{"compound": "MnFeCo2Ni4", "space_group": "C2/m", "system": "uniaxially strained by -1.2% along [001]", "method": "DFT (PBEsol)", "lattice constant a [Å]": 8.550, "lattice constant b [Å]": 4.918, "lattice constant c [Å]": 4.893, "density [g/cm³]": 9.110, "mean distance to the nearest neighbour [Å]": 2.446, "shortest distance from Mn to its first shell of neighbours [Å]": 2.446}
{"compound": "K2TaVO6", "space_group": "P4/mmm", "method": "DFT (PBEsol)", "remark": "doubtful: the gap is so narrow that the bands may be crossed or inverted", "theoretical band gap [eV]": 0.07}